Simulation summary

When B27 titanium monosilicide is calculated with PBEsol, the DOS within ~0.4 eV of E_F is 0.402 states/eV per atom.